Computed values

Crystal; Symmetry; System; Theory; Result
Al2 Cu1 Ni1; P4/mmm; uniaxially strained by +1% along [001]; PET-OMat-S (machine-learned potential); lowest optical phonon at the zone centre (negative if imaginary) 143.9 cm⁻¹
F1 Na1 Nb4 O5; P4/mmm; -; SevenNet-l3i5 (machine-learned potential); "shear modulus (Hill average) 56.66 GPa; Young's modulus (Hill average) 150.7 GPa; elastic constant C11 388.9 GPa; elastic constant C12 86.19 GPa; elastic constant C13 64.83 GPa; elastic constant C33 195.8 GPa"
Br1 Cu1 Lu1 N1; P3m1; -; DFT-HSE06; calculated smallest direct gap 3.368 eV
Al7PAs6; Imm2; -1% biaxial strain in the (001) plane; DFT-PBE; volume 22.9 Å³/atom